First-principles data

a C dangling bond (backed by three C, a C on a Si site of the top layer) with P in place of the C near the interface of SiO2 on the polar faces of 4H-SiC (model 4) (at a depth of 1.1 Å in 4H-SiC, measured from interface 1 between its Si face (0001) and SiO2) was studied in TASK (remark: one site in one model; shallow levels aren't counted), where its favored charge state with the Fermi energy at the 4H-SiC VBM equals 1 e and its stable charge state at the CBM of 4H-SiC equals 0.00 e.